crystal; symmetry; case; method; remark; substitution energy [eV]
wurtzite InAs; P63mc; Au substituting for In, 1 in 18; PBEsol; doubtful; 1.52
Hg3Zn3SeTe5; #6; antimony substituting for mercury (site 2 of 3), substituted fraction x = 1/6; r2SCAN+D3(BJ)-ATM; doubtful; 1.95
delafossite PdCoO2; -; gold substituting for cobalt, substituted fraction x = 1/7; r²SCAN; -; 6.05
Ti3ZnAl; C2/c; In substituting for Al, 1 in 6; HSE06; -; 0.32
CaCuO2; P4/mmm; Pt substituting for Ca, 1 in 8; OFR2; doubtful: it includes the strain energy of another functional's geometry; 7.33
Y4PSe2S; P2/m; Br substituting for S, 1 in 4; r2SCAN+SOC; doubtful: it includes the strain energy of another functional's geometry; 2.41
monoclinic ZnAs2; -; gallium substituting for zinc (site 1 of 2), substituted fraction x = 1/16; r2SCAN+D3(BJ)+SOC; doubtful: it includes the strain energy of another functional's geometry; 0.44
Ba3SiO5; I4/mcm; Ru substituting for Si, 1 in 4; LDA; doubtful: it includes the strain energy of another functional's geometry; 8.53
ordered In0.5Ga0.5As0.375Sb0.625; #25; tin substituting for antimony (site 2 of 5), substituted fraction x = 1/10; r²SCAN; -; 0.66
Ag7Al3; #2; tin substituting for aluminum (next to 12 Ag), substituted fraction x = 1/9; LDA; doubtful: it includes the strain energy of another functional's geometry; 0.55
Sb2Se2Te; #166; vanadium substituting for antimony, substituted fraction x = 1/14; HSE06; doubtful: it includes the strain energy of another functional's geometry; -1.74
ZrPdSi; #62; cadmium substituting for palladium, substituted fraction x = 1/8; MS1; doubtful: it includes the strain energy of another functional's geometry; 2.46